GaZnPdIr (#216) was studied in r2SCAN, where its CIELAB lightness equals 77, its CIELAB a* equals -4, its CIE b* equals 5 and its CIE 1976 a,b chroma equals 7.
Within r2SCAN, OsBi2SrO8 (#65) is found to have an effective electron mass in the b direction of 0.27 m0, a me* along a of 0.55 m0 and an electron effective mass along the c axis of 0.57 m0.
Within r2SCAN, NpSi3 (#221) is found to have a 6d orbital population per Np atom (occupied states) of 3.3, a band center ε_6d − EF of occupied Np states of -4.58 eV, a 5f orbital population per Np atom (occupied states) of 4.3, a band center ε_5f − EF of occupied Np states of -0.98 eV, a 3p orbital population per Si atom (occupied states) of 2.3 and a band center ε_3p − EF of occupied Si states of -3.72 eV.
Zn6Ag2Cu (#65) was studied in r2SCAN, where its optical dielectric constant (real part, 633 nm) equals -17 and its imaginary permittivity ε″ at 633 nm equals 15.
ErCuAs2 (P4/nmm) was studied in r2SCAN, where its Im ε_inter at ħω = 3 eV equals 13 and its Im ε_inter at ħω = 5 eV equals 7.9.
Within r2SCAN+rVV10, La5Al2Te2 (Cmce) is found to have a total spin moment (SOC included) of 2.53 μB per formula unit.
SnSr3Br4F4 (#99) was studied in r2SCAN, where its mh (∥ ab) equals 0.87 m0.
Within r2SCAN+rVV10, ThPb3Na2S6 (#12) is found to have an electron density-of-states effective mass of 0.45 m0, a Nc at 300 K of 7.6e+18 per cm³, an energy offset of the second conduction band from the first of 0.31 eV, a hole mass of 0.55 m0, a mdh* of 0.55 m0 and a VB effective density of states at 300 K of 1e+19 per cm³.
Ag3Mg2P3O12 (#15) was studied in r2SCAN, where its zz component of the Mg electric-field-gradient tensor in its principal axis system equals -0.86 ×10²¹ V/m², its EFG asymmetry parameter η at the Mg site equals 0.24, its Mg quadrupolar coupling magnitude equals 4.14 MHz and its highest pure quadrupole resonance frequency of magnesium equals 1.23 MHz.
AuSr (#63) was studied in r2SCAN, where its abs. cross section per particle volume (small sphere in water, 400–700 nm) equals 35 μm²/μm³ and its abs. cross section per particle volume (small sphere in water, 700–1350 nm) equals 8.5 μm²/μm³.
perovskite RuPbO3 (#62) was studied in r2SCAN, where its electronic density of states N(EF) with SO coupling equals 0.28 per eV per atom.
Within r2SCAN+U, Al2FeF9 (#164) is found to have a ΔHf of -3.44 eV per atom.